ωB97M-V//ωB97X-D3(BJ) gives the gas-phase dissociative electron attachment e⁻ + Ru(dmbd) → Ru⁻ + dmbd (dmbd: 2,3-dimethylbutadiene) (remark: not checked against measurements; an atom's spin-orbit lowering may be too small) a thermochemical threshold energy at 0 K of 1.41 eV.

ωB97M-V//ωB97X-D3(BJ) gives the gas-phase dissociative electron attachment e⁻ + TiCl3I → TiCl3⁻ + I (remark: not checked against measurements; unsure, as CCSD(T) disagrees) a thermochemical threshold energy at 0 K of -0.16 eV.

ωB97M-V//ωB97X-D3(BJ) gives the loss of O⁻ from OsOF on gas-phase electron attachment to leave neutral OsF (remark: not checked against measurements; includes a large, rough spin-orbit shift) a thermochemical threshold energy at 0 K of 4.42 eV.

B2GP-PLYP-D3(BJ)//ωB97X-D3(BJ) predicts that the gas-phase ion-pair formation e⁻ + SbH2(vinyl) → SbH2⁻ + C2H3⁺ + e⁻ (remark: not checked against measurements) has a thermochemical threshold energy at 0 K of 10.06 eV.

PBE0-D3(BJ)//ωB97X-D3(BJ) predicts that the gas-phase dissociative ionization e⁻ + EtPO3H2 → CH3CHP(O)(OH)2⁺ (rearranged) + H + 2 e⁻ (parent molecule: ethylphosphonic acid) (remark: not checked against measurements) has a thermochemical threshold energy at 0 K of 10.50 eV.

B2GP-PLYP-D3(BJ)//ωB97X-D3(BJ) gives the gas-phase dissociative electron attachment e⁻ + Nb(NtBu)(NEt2)2 → Nb(NEt2)2 + NtBu⁻ (remark: not checked against measurements) a thermochemical threshold energy at 0 K of 5.49 eV.

B2GP-PLYP-D3(BJ)//ωB97X-D3(BJ) predicts that the gas-phase dissociative electron attachment e⁻ + i-C4H10 → iBu + H⁻ (parent molecule: isobutane) (remark: not checked against measurements) has a thermochemical threshold energy at 0 K of 3.72 eV.

B2GP-PLYP-D3(BJ)//ωB97X-D3(BJ) predicts that the gas-phase dissociative electron attachment e⁻ + Mg(OH)(OtBu) → Mg(OtBu)⁻ + OH (remark: not checked against measurements) has a thermochemical threshold energy at 0 K of 3.44 eV.

ωB97M-V//ωB97X-D3(BJ) gives the gas-phase electron-impact dissociative ionization e + GaF3(CO) → GaF3⁺ + CO + 2e (remark: not checked against measurements; unsure, as CCSD(T) disagrees) a thermochemical threshold energy at 0 K of 14.30 eV.

PBE0-D3(BJ)//ωB97X-D3(BJ) predicts that the gas-phase dissociative ionization e⁻ + ZrCl3(dmp) → ZrCl3 + dmp⁺ (rearranged) + 2 e⁻ (dmp: 3-dimethylaminopropyl) (remark: not checked against measurements) has a thermochemical threshold energy at 0 K of 8.68 eV.

ωB97M-V//ωB97X-D3(BJ) predicts that the formation of the CF3⁺/Sb(CF3)2⁻ ion pair in electron collisions with free Sb(CF3)3 molecules (remark: not checked against measurements) has a thermochemical threshold energy at 0 K of 8.80 eV.

CCSD(T)//ωB97X-D3(BJ) predicts that dissociative ionization of gaseous H2CS into HCS + H⁺ + 2 e⁻ by electron impact (remark: not checked against measurements) has a thermochemical threshold energy at 0 K of 17.50 eV.